{"compound": "polar orthorhombic (Pca21) Hf₀.₅Zr₀.₅O₂ with Sn on 18.8% of the cation sites", "system": "no applied stress, random alloy modelled by one Hf₁₃Zr₁₃Sn₆O₆₄ SQS, single-domain, axis convention: 1 the longest axis, 3 parallel to P on the fluorite-referenced branch", "method": "r2SCAN+rVV10", "remark": "not checked against measurements; uncertain, as one strain is very soft", "piezoelectric constant d33 [pm/V]": -6.1, "piezoelectric constant d31 [pm/V]": -15.9, "piezoelectric constant d32 [pm/V]": -0.9, "piezoelectric constant d15 [pm/V]": -9.1, "piezoelectric constant d24 [pm/V]": 3.4}